## 4H-SiC (P63mc) with a substitutional Zn concentration of 3.0×10²¹/cm³ (6.25% of Si lattice sites), periodic supercell, dopant charge state q = 0, h site next to 4 C, undoped r2SCAN cell parameters, site point group 3m, SOC not included
r2SCAN meta-GGA results
remark: not checked against measurements; another form is close in energy, and other methods may prefer it; its carriers are neither clearly free nor bound; the valence band edge is ill-defined
calculated average majority-spin in-gap impurity band energy relative to the VBM: 0.24 eV
calculated offset from the valence band maximum to the bottom of the majority-spin in-gap dopant band: -0.24 eV
calculated in-gap IB maximum, E_max − Ev (majority spin): 0.59 eV
electron occupancy of the in-gap impurity band in the majority-spin channel: 39 %
Zn-projected weight of the in-gap impurity band (majority spin): 18 %
total projected weight on Zn's neighbors of the in-gap impurity states in the majority spin channel: 54 %

## InGaZnO4 (space group R3m) doped with 1.4×10²¹ cm⁻³ Pb on 11.1% of the Ga sites, non-SOC calculation, crystal with distinct Ga and Zn layers, ordered array of charge-neutral dopants, undoped lattice constants from r2SCAN
r2SCAN meta-GGA results
remark: not checked against measurements; its carriers are neither clearly free nor bound
calculated average majority-spin in-gap impurity band energy relative to the VBM: 1.43 eV
calculated offset from the valence band maximum to the bottom of the majority-spin in-gap dopant band: 0.92 eV
calculated in-gap IB maximum, E_max − Ev (majority spin): 1.54 eV
electron occupancy of the in-gap impurity band in the majority-spin channel: 96 %
Pb-projected weight of the in-gap impurity band (majority spin): 32 %
total projected weight on Pb's neighbors of the in-gap impurity states in the majority spin channel: 46 %